{"compound": "Mg3W5Ag2", "space_group": "P4/nmm, no. 129", "method": "r2SCAN", "magnetic moment per atom [μB/atom]": 0.00}
{"compound": "MgNiFe2Mo2O8", "space_group": "C2/m, no. 12", "method": "r2SCAN+U", "magnetic moment per atom [μB/atom]": 0.14}